Formula & System & Method & Remark & ¹⁷O C_Q [MHz] \\
\hline
amorphous InGaZnO$_{4}$ & O atom (bonded to 1 In, 1 Ga and 2 Zn; 3.47 Å from the defect) at an O vacancy (charge 0; the missing O was bonded to 2 In, 1 Ga and 1 Zn; nearest metals In at 2.1 Å, Zn at 2.2 Å, In at 2.3 Å, Ga at 2.4 Å and Zn at 3.3 Å) & HSE06 on r²SCAN geometries & such values missed their lab check; a learned potential made the glass & -2.47 \\